{"compound": "Ba3Au4Al2", "space_group": "C2/m", "method": "r2SCAN meta-GGA", "colour CIELAB (L*)": 76, "colour CIELAB (a*)": 1, "colour CIELAB (b*)": 6, "colour CIELAB (C*)": 6}
{"compound": "tetragonal CaRu2GeP", "space_group": "I4mm, No. 107", "method": "r2SCAN meta-GGA", "colour CIELAB (L*)": 73, "colour CIELAB (a*)": -4, "colour CIELAB (b*)": 6, "colour CIELAB (C*)": 7}
{"compound": "orthorhombic CaMg5Ga2", "space_group": "Immm, No. 71", "method": "r2SCAN meta-GGA", "colour CIELAB (L*)": 85, "colour CIELAB (a*)": 1, "colour CIELAB (b*)": -1, "colour CIELAB (C*)": 2}
{"compound": "orthorhombic CoPdPt", "space_group": "Cmcm, No. 63", "method": "r2SCAN meta-GGA", "colour CIELAB (L*)": 86, "colour CIELAB (a*)": 0.00, "colour CIELAB (b*)": 2, "colour CIELAB (C*)": 2}
{"compound": "hexagonal MgRh6Si4", "space_group": "P-6m2, No. 187", "method": "r2SCAN meta-GGA", "colour CIELAB (L*)": 75, "colour CIELAB (a*)": 2, "colour CIELAB (b*)": 1, "colour CIELAB (C*)": 2}
{"compound": "tetragonal ScNbH4", "space_group": "P4/mmm, No. 123", "method": "r2SCAN meta-GGA", "colour CIELAB (L*)": 73, "colour CIELAB (a*)": 0.00, "colour CIELAB (b*)": 2, "colour CIELAB (C*)": 2}
{"compound": "ScZr2AgN", "space_group": "P4/mmm", "method": "r2SCAN meta-GGA", "colour CIELAB (L*)": 75, "colour CIELAB (a*)": -3, "colour CIELAB (b*)": -5, "colour CIELAB (C*)": 6}
{"compound": "tetragonal La2Pt4P3", "space_group": "I-4m2, No. 119", "method": "r2SCAN meta-GGA", "colour CIELAB (L*)": 70, "colour CIELAB (a*)": 4, "colour CIELAB (b*)": -4, "colour CIELAB (C*)": 5}
{"compound": "tetragonal CeCo2P2", "space_group": "I4/mmm, No. 139", "method": "r2SCAN meta-GGA", "colour CIELAB (L*)": 79, "colour CIELAB (a*)": -2, "colour CIELAB (b*)": 9, "colour CIELAB (C*)": 9}
{"compound": "BaPd2Ga2Al", "space_group": "Cmcm", "method": "r2SCAN meta-GGA", "colour CIELAB (L*)": 78, "colour CIELAB (a*)": 2, "colour CIELAB (b*)": 1, "colour CIELAB (C*)": 3}
{"compound": "TaFe4Ru", "space_group": "F-43m", "method": "r2SCAN meta-GGA", "colour CIELAB (L*)": 82, "colour CIELAB (a*)": -2, "colour CIELAB (b*)": 1, "colour CIELAB (C*)": 2}
{"compound": "Zr3AgN", "space_group": "Cmcm", "method": "r2SCAN meta-GGA", "colour CIELAB (L*)": 79, "colour CIELAB (a*)": -2, "colour CIELAB (b*)": 10, "colour CIELAB (C*)": 10}
{"compound": "orthorhombic Sc2GaAs", "space_group": "Cmcm, No. 63", "method": "r2SCAN meta-GGA", "colour CIELAB (L*)": 74, "colour CIELAB (a*)": -1, "colour CIELAB (b*)": 3, "colour CIELAB (C*)": 3}
{"compound": "orthorhombic ZrTaAl2", "space_group": "Pnma, No. 62", "method": "r2SCAN meta-GGA", "colour CIELAB (L*)": 76, "colour CIELAB (a*)": 1, "colour CIELAB (b*)": 2, "colour CIELAB (C*)": 3}
{"compound": "hexagonal Zr2Fe3Cu", "space_group": "P63/mmc, No. 194", "method": "r2SCAN meta-GGA", "colour CIELAB (L*)": 81, "colour CIELAB (a*)": 1, "colour CIELAB (b*)": -1, "colour CIELAB (C*)": 1}
{"compound": "orthorhombic La3YAs4", "space_group": "Cmmm, No. 65", "method": "r2SCAN+rVV10", "colour CIELAB (L*)": 64, "colour CIELAB (a*)": 3, "colour CIELAB (b*)": -1, "colour CIELAB (C*)": 3}